With r²SCAN on HSE06 geometries, we obtain for a substitutional Ta atom (Ta$_{Si}$) in diamond cubic Si (charge 0, spin 1/2, about D2d symmetry, nucleus: Si with 4 Si at 2.35 to 2.36 Å, 3.9 Å from the atom with the most spin, mean of 8 alike) (remark: the isotropic part lacks core polarization) a ²⁹Si isotropic hyperfine coupling constant of -36.9 MHz and an A$_{dip}$(²⁹Si) (A∥ = A$_{iso}$ + 2A_dip) of -1.24 MHz.
With HSE06, we obtain for interstitial Si in 4H-SiC (space group P63mc) (4H polytype, charge -1, spin 1/2, about C1 symmetry, nucleus: Si with 4 C at 1.79 to 1.89 Å, 2.82 Å from the atom with the most spin) (remark: this charge is never the stable one; the isotropic part lacks core polarization) a ²⁹Si isotropic hyperfine coupling constant of -18.3 MHz and an A$_{dip}$(²⁹Si) (A∥ = A$_{iso}$ + 2A_dip) of -1.90 MHz.
With DD-PBE0 on HSE06 geometries, we obtain for an Au dopant on a Si site (Au$_{Si}$) in alpha-quartz SiO$_2$ (charge 0, spin 1/2, about C1 symmetry, nucleus: Si with 4 O at 1.60 to 1.65 Å, 1.65 Å from the atom with the most spin) (remark: the isotropic part lacks core polarization) a ²⁹Si isotropic hyperfine coupling constant of 19.2 MHz and an A$_{dip}$(²⁹Si) (A∥ = A$_{iso}$ + 2A_dip) of -0.40 MHz.
Calculations on an O dopant on a N site complexed with a missing N atom (O$_{N}$–v$_{N}$) in beta-Si$_3$N$_4$ (charge +1, spin 1/2, on the N site with 3 Si at a mean 1.73 Å and the N site with 3 Si at a mean 1.74 Å, about Cs symmetry, nucleus: Si with 3 N at 1.72 to 1.75 Å, 2.71 Å from the atom with the most spin) with HSE06 (remark: this charge is never the stable one; the isotropic part lacks core polarization) yield a ²⁹Si isotropic hyperfine coupling constant of -242 MHz and an A$_{dip}$(²⁹Si) (A∥ = A$_{iso}$ + 2A_dip) of -19.0 MHz.